DFT results

GGA-PBEsol predicts that CrCo5 (Amm2) (remark: doubtful) has a volume of 10.2 Å³ per atom. r²SCAN predicts that Cd2NaCsP2 (P4mm) has a volume of 28.1 Å³ per atom. MACE-MPA-0 (machine-learned potential) predicts that LiIr2AgO6 (R3) (+2% uniaxial strain along [11-20]) has a volume of 11.0 Å³ per atom. MACE-MPA-0+D3(BJ) (machine-learned potential) predicts that COS (R3m) has a volume of 23.2 Å³ per atom. r²SCAN predicts that Al4GaBAs6 (P3m1) has a volume of 21.4 Å³ per atom. PET-OMAD-S (machine-learned potential) predicts that D022 Al3Nb ((110) in-plane biaxial strain of -1%) has a volume of 15.4 Å³ per atom. MACE-MPA-0 (machine-learned potential) predicts that Mn2PtPdNi2 (P4/mmm) (at 2 GPa) has a volume of 13.5 Å³ per atom. GGA-PBEsol gives RhPtW6 (P4/mmm) (uniaxial [001] strain of -2%) a volume of 15.2 Å³ per atom.